Calculated properties

| formula | symmetry | functional | ε1 at 633 nm | Im(ε) at 633 nm |
|---|---|---|---|---|
| La5Pt5Au2 | C2/m | r2SCAN meta-GGA | 3.0 | 13 |
| Y3MgCu3 | Cmcm | r2SCAN meta-GGA | -12 | 12 |
| Ba2AuGa3Sn4 | P-4m2 | r2SCAN meta-GGA | -2.9 | 26 |
| BaPd3Rh4O12 | Im-3 | r2SCAN meta-GGA | 8.2 | 6.6 |
| FeB-type TiSi | Pnma | r2SCAN meta-GGA | 1.7 | 19 |
| Ir2MoSi | P4/mmm | r2SCAN meta-GGA | 14 | 23 |
| Ni2Pd2Zn3 | R-3m | r2SCAN meta-GGA | -7.9 | 17 |
| Ho5Ir3 | P63/mcm | r2SCAN meta-GGA | -3.9 | 23 |